{"compound": "amorphous InGaZnO_x (In/Ga/Zn molar ratio 1/3/2)", "system": "Ga atom (bonded to 4 O; 3.93 Å from the defect) at interstitial H (charge -1; as H on metal; nearest metals Zn at 1.7 Å, Zn at 2.1 Å, Ga at 2.5 Å, In at 3.2 Å and Zn at 3.4 Å)", "method": "r2SCAN", "remark": "not checked against measurements; a learned potential made the glass; usually not the lowest form at this charge; without the cell's charged background, about 0.2 eV higher per unit of positive charge; with the core hole its sign may differ", "initial-state Ga 1s core-level binding energy shift relative to the Ga average in the defect-free film [eV]": -0.06, "Ga 1s binding energy shift in the initial-state approximation, relative to the same atom without the defect [eV]": 0.00}
{"compound": "amorphous form of Ga₂O₃", "system": "Ga atom (bonded to 4 O; to 5 O without the defect; 2.61 Å from the defect) at an O vacancy (charge +2; the missing O was bonded to 3 Ga; nearest metals Ga at 2.6 Å, Ga at 2.8 Å, Ga at 2.8 Å, Ga at 3.0 Å and Ga at 3.2 Å)", "method": "r2SCAN", "remark": "not checked against measurements; a learned potential made the glass; without the cell's charged background, about 0.2 eV higher per unit of positive charge; with the core hole its sign may differ", "initial-state Ga 1s core-level binding energy shift relative to the Ga average in the defect-free film [eV]": 0.48, "Ga 1s binding energy shift in the initial-state approximation, relative to the same atom without the defect [eV]": 0.06}
{"compound": "amorphous InGaZnO_x (In/Ga/Zn molar ratio 1/2/1)", "system": "Ga atom (neighbours O at 1.82, 1.82, 1.85 and 1.90 Å; nearest metal Zn at 2.70 Å; 3.07 Å from the defect) at interstitial H (charge +1; as a hydroxyl; nearest metals Zn at 2.4 Å, Zn at 2.5 Å, Zn at 2.7 Å, Ga at 3.1 Å and Ga at 3.1 Å)", "method": "r2SCAN", "remark": "not checked against measurements; a learned potential made the glass; without the cell's charged background, about 0.2 eV higher per unit of positive charge; with the core hole its sign may differ", "initial-state Ga 1s core-level binding energy shift relative to the Ga average in the defect-free film [eV]": -0.15, "Ga 1s binding energy shift in the initial-state approximation, relative to the same atom without the defect [eV]": 0.25}
{"compound": "amorphous InGaZnO_x (In/Ga/Zn molar ratio 4/2/3)", "system": "Ga atom (bonded to 4 O; 2.82 Å from the defect) at interstitial H (charge +1; as a hydroxyl; nearest metals Ga at 2.3 Å, Zn at 2.4 Å, Ga at 2.8 Å, In at 3.1 Å and Zn at 3.2 Å)", "method": "r2SCAN", "remark": "not checked against measurements; a learned potential made the glass; without the cell's charged background, about 0.2 eV higher per unit of positive charge; with the core hole its sign may differ", "initial-state Ga 1s core-level binding energy shift relative to the Ga average in the defect-free film [eV]": 0.04, "Ga 1s binding energy shift in the initial-state approximation, relative to the same atom without the defect [eV]": 0.05}
{"compound": "amorphous In-Ga-Zn oxide (In:Ga:Zn = 1:1:2)", "system": "Ga atom (bonded to 4 O; 2.93 Å from the defect) at an O vacancy holding one H (charge +1; as H on metal; the missing O was bonded to 1 In, 1 Ga and 2 Zn; nearest metals Zn at 1.9 Å, Zn at 1.9 Å, In at 2.3 Å, Ga at 2.9 Å and Ga at 3.6 Å)", "method": "r2SCAN", "remark": "not checked against measurements; a learned potential made the glass; without the cell's charged background, about 0.2 eV higher per unit of positive charge; with the core hole its sign may differ", "initial-state Ga 1s core-level binding energy shift relative to the Ga average in the defect-free film [eV]": -0.02, "Ga 1s binding energy shift in the initial-state approximation, relative to the same atom without the defect [eV]": 0.41}
{"compound": "a-InGaZnO₄ (low density, 4.75 g/cc)", "system": "Ga atom (bonded to 4 O; 3.72 Å from the defect) at interstitial H (charge -1; as a hydroxyl; nearest metals In at 2.7 Å, In at 2.8 Å, In at 2.8 Å, Ga at 2.8 Å and Ga at 2.9 Å)", "method": "r2SCAN", "remark": "not checked against measurements; a learned potential made the glass; it may ionize in a larger cell; metals trap two of the electrons, and in HSE06 such forms are almost never as stable as charge +1; includes a lasting rearrangement of the glass; without the cell's charged background, about 0.2 eV higher per unit of positive charge; with the core hole its sign may differ", "initial-state Ga 1s core-level binding energy shift relative to the Ga average in the defect-free film [eV]": -0.29, "Ga 1s binding energy shift in the initial-state approximation, relative to the same atom without the defect [eV]": 0.19}
{"compound": "amorphous In-Ga-Zn oxide (In:Ga:Zn = 2:1:3)", "system": "Ga atom (bonded to 5 O; to 4 O without the defect; 3.46 Å from the defect) at interstitial H (charge -1; as a hydroxyl; nearest metals Zn at 2.4 Å, Zn at 2.5 Å, In at 2.6 Å, In at 2.6 Å and In at 2.7 Å)", "method": "r2SCAN", "remark": "not checked against measurements; a learned potential made the glass; metals trap two of the electrons, and in HSE06 such forms are almost never as stable as charge +1; includes a lasting rearrangement of the glass; without the cell's charged background, about 0.2 eV higher per unit of positive charge; with the core hole its sign may differ", "initial-state Ga 1s core-level binding energy shift relative to the Ga average in the defect-free film [eV]": 0.09, "Ga 1s binding energy shift in the initial-state approximation, relative to the same atom without the defect [eV]": -0.04}
{"compound": "amorphous In-Ga-Zn oxide (In:Ga:Zn = 1:3:6)", "system": "Ga atom (bonded to 4 O; to 5 O without the defect; 2.26 Å from the defect) at an O vacancy holding one H (charge +1; as H on metal; the missing O was bonded to 2 Ga and 2 Zn; nearest metals Ga at 1.8 Å, Ga at 2.3 Å, Zn at 2.3 Å, Zn at 2.5 Å and Zn at 3.2 Å)", "method": "r2SCAN", "remark": "not checked against measurements; a learned potential made the glass; without the cell's charged background, about 0.2 eV higher per unit of positive charge; with the core hole its sign may differ", "initial-state Ga 1s core-level binding energy shift relative to the Ga average in the defect-free film [eV]": 0.60, "Ga 1s binding energy shift in the initial-state approximation, relative to the same atom without the defect [eV]": 0.50}
{"compound": "amorphous InGaZnO_x (In/Ga/Zn molar ratio 2/1/1)", "system": "Ga atom (bonded to 4 O; 2.73 Å from the defect) at an O vacancy holding one H (charge +1; as H on metal; the missing O was bonded to 1 In and 2 Ga; nearest metals Ga at 1.8 Å, In at 2.0 Å, Ga at 2.7 Å, Zn at 3.2 Å and In at 3.3 Å)", "method": "r2SCAN", "remark": "not checked against measurements; a learned potential made the glass; without the cell's charged background, about 0.2 eV higher per unit of positive charge; with the core hole its sign may differ", "initial-state Ga 1s core-level binding energy shift relative to the Ga average in the defect-free film [eV]": 0.33, "Ga 1s binding energy shift in the initial-state approximation, relative to the same atom without the defect [eV]": 0.26}
{"compound": "amorphous In-Ga oxide (In:Ga = 1:1)", "system": "Ga atom (neighbours O at 1.82, 1.85, 1.90 and 2.31 Å; H at 1.69 Å; nearest metal Ga at 2.95 Å; 1.69 Å from the defect) at an O vacancy holding one H (charge +1; as H on metal; the missing O was bonded to 3 In and 1 Ga; nearest metals Ga at 1.8 Å, In at 2.3 Å, In at 2.4 Å, Ga at 3.2 Å and In at 3.3 Å)", "method": "r2SCAN", "remark": "not checked against measurements; a learned potential made the glass; without the cell's charged background, about 0.2 eV higher per unit of positive charge; with the core hole its sign may differ", "initial-state Ga 1s core-level binding energy shift relative to the Ga average in the defect-free film [eV]": 0.31, "Ga 1s binding energy shift in the initial-state approximation, relative to the same atom without the defect [eV]": 0.03}
{"compound": "a-InGaO (In:Ga = 3:1)", "system": "Ga atom (bonded to 5 O; 2.96 Å from the defect) at an O vacancy (charge 0; the missing O was bonded to 2 In and 1 Ga; nearest metals Ga at 1.6 Å, In at 2.0 Å, In at 2.2 Å, Ga at 3.0 Å and In at 3.5 Å)", "method": "r2SCAN", "remark": "not checked against measurements; a learned potential made the glass; with the core hole its sign may differ", "initial-state Ga 1s core-level binding energy shift relative to the Ga average in the defect-free film [eV]": 0.20, "Ga 1s binding energy shift in the initial-state approximation, relative to the same atom without the defect [eV]": -0.05}
{"compound": "a-GaZnO (Ga:Zn = 2:1)", "system": "Ga atom (bonded to 5 O; 3.87 Å from the defect) at an O vacancy holding one H (charge -1; as H on metal; the missing O was bonded to 2 Ga and 2 Zn; nearest metals Ga at 1.1 Å, Ga at 1.7 Å, Zn at 2.5 Å, Ga at 3.2 Å and Zn at 3.4 Å)", "method": "r2SCAN", "remark": "not checked against measurements; a learned potential made the glass; metals trap two of the electrons, and in HSE06 such forms are almost never as stable as charge +1; includes a lasting rearrangement of the glass; without the cell's charged background, about 0.2 eV higher per unit of positive charge; with the core hole its sign may differ", "initial-state Ga 1s core-level binding energy shift relative to the Ga average in the defect-free film [eV]": -0.29, "Ga 1s binding energy shift in the initial-state approximation, relative to the same atom without the defect [eV]": 0.14}